| Compound | Symmetry | System | Functional | Surface energy [J/m²] |
|---|---|---|---|---|
| (110) Hf$_{2}$ZrTaSi$_{2}$ surface | Fmm2 | 4.5-Å-thick slab | r²SCAN | 2.21 |